Computed values

At the LDA on r2SCAN+rVV10 geometries level, a free-standing HfO2 slab (parent phase: monoclinic P21/c, orientation: (111), cation layers: 5) (clean film held at +1.5% biaxial lattice strain) (remark: not checked against measurements) shows a surface energy per unit area (mean of both faces, relative to the equally strained crystal) of 1.70 J m⁻², a relative energy (unstrained monoclinic P21/c bulk taken as zero) of 560.1 meV per cation, an E_rel of the parent bulk at equal strain (ref. unstrained bulk m-phase, P21/c) of 30.3 meV per cation and an absolute vacuum-level difference between the two surfaces of 0.00 eV. According to HSE06 on r2SCAN+rVV10 geometries, a free-standing (001) film of 6 cation layers cut from tetragonal (P42/nmc) ZrO2 (indexed on a 3.6 × 3.6 × 5.2 Å cell, at -1.5% biaxial strain, bare) (remark: not checked against measurements) has a surface energy per unit area (mean of both faces, relative to the equally strained crystal) of 1.25 J m⁻², a relative energy (unstrained monoclinic P21/c bulk taken as zero) of 442.2 meV per cation, an E_rel of the parent bulk at equal strain (ref. unstrained bulk m-phase, P21/c) of 116.4 meV per cation and an absolute vacuum-level difference between the two surfaces of 0.00 eV. At the HSE06 on r2SCAN+rVV10 geometries level, a polar o-phase (Pca21) Hf0.5Zr0.5O2 (011) film with 8 layers of metal ions and vacuum on both sides (spontaneous polarization along c, Hf and Zr on alternating atomic planes, 1 F⁻ per 37 Å² added at the positive surface with an equal number of O exchanged for F at the negative one) (remark: not checked against measurements) shows a surface energy per unit area (mean of both faces, relative to the crystal and free HF and H2O at 0 K) of 0.85 J m⁻², a relative energy ΔE with the bulk m-phase (P21/c) and isolated HF and H2O at 0 K as reference states of 316.2 meV per cation, an energy of the parent bulk crystal relative to the bulk monoclinic (P21/c) phase of 66.5 meV per cation and an E_vac(P+ face) − E_vac(P− face) of 2.20 eV. At the RPBE//rev-vdW-DF2 level, the (001) face of tetragonal tantalum trialuminide (Al3Ta) [I4/mmm] (outer planes as cut: Al2/AlTa/Al2/AlTa at depths of 0.0/2.1/4.3/6.4 Å, axes: 3.8 × 3.8 × 8.6 Å) (remark: not checked against measurements) shows a surface energy per unit area (at mid-range chemical potentials) of 1.57 J m⁻². At the one-shot HSE06 on r2SCAN+rVV10 orbitals and geometries level, a freestanding (001)-oriented rutile TiO2 (P42/mnm) film 10 cation layers thick (in-plane lattice: relaxed, reference area: as cut, surfaces: bare) (remark: not checked against measurements) shows a surface energy per unit area (mean of both faces) of 1.31 J m⁻². At the LDA on rescaled PBEsol geometries level, the (5 -1 1) surface plane of cubic ruthenium aluminide (RuAl) [Pm-3m] (unreconstructed, vicinal to Al-ended (100), lowest-energy edge termination in PBEsol at midway chemical potentials, whose least coordinated atom is Al with 6 neighbours, stoichiometric) (remark: not checked against measurements) shows a surface energy per unit area (chemical potentials midway between the pure elements' limits) of 1.80 J m⁻².